Calculated properties

Task: estimate the DD-PBE0 + transition-state theory with r2SCAN prefactors result for an O vacancy in amorphous In-Ga-Zn oxide (In:Ga:Zn = 1:1:4) (156-atom sample no. 6) (remark: a learned potential made the glass; not checked against measurements; corrected for the glass's own relaxation).
Answer: log10 of the defect's diffusivity in cm²/s (charge +2, at 100 °C) -25.2, log10 of the defect's diffusivity in cm²/s (charge +2, at 200 °C) -20.2, log10 of the defect's diffusivity in cm²/s (charge +2, at 300 °C) -17.0 and log10 of the defect's diffusivity in cm²/s (charge +2, at 400 °C) -14.7